{"compound": "monoclinic zirconia", "system": "(100) biaxial strain, ε = -1.6%", "method": "DFT-PBE", "longest distance from Zr to its first shell of neighbours [Å]": 2.255, "strain normal to the (100) plane [%]": 1.204}
{"compound": "WZrC2", "space_group": "#25", "system": "[001] axis strained uniaxially by -3%", "method": "DFT-r2SCAN", "longest distance from Zr to its first shell of neighbours [Å]": 2.410, "mean transverse strain [%]": 0.691}
{"compound": "ZrHfSiGe", "space_group": "#6", "system": "(001) biaxial strain, ε = -2%", "method": "DFT-r2SCAN", "longest distance from Zr to its first shell of neighbours [Å]": 3.099, "strain normal to the (001) plane [%]": 1.939}
{"compound": "PbZrO3", "space_group": "Amm2", "system": "+0.8% biaxial strain in the (010) plane", "method": "DFT-r2SCAN", "longest distance from Zr to its first shell of neighbours [Å]": 2.222, "strain normal to the (010) plane [%]": -0.605}
{"compound": "Nb2ZrN3", "space_group": "#71", "method": "DFT-r2SCAN", "longest distance from Zr to its first shell of neighbours [Å]": 2.220}
{"compound": "TiZrLaKO6", "space_group": "#10", "system": "at 3 gigapascals", "method": "DFT-PBE", "longest distance from Zr to its first shell of neighbours [Å]": 2.109, "change in volume [%]": -1.798}
{"compound": "HfZrO4 (HZO)", "space_group": "#14", "system": "(001) biaxial strain, ε = +1.5%", "method": "DFT-PBEsol", "longest distance from Zr to its first shell of neighbours [Å]": 2.117, "strain normal to the (001) plane [%]": -1.224}
{"compound": "ZrP2S6", "space_group": "#43", "system": "(100) biaxial strain, ε = +2.4%", "method": "DFT-PBEsol", "longest distance from Zr to its first shell of neighbours [Å]": 2.575, "strain normal to the (100) plane [%]": -2.385}